Crystal; Space group; Theory; Density of states within about 0.2 eV of the Fermi energy [states/eV per atom]
Au5Sn4; No. 87; WC; 0.415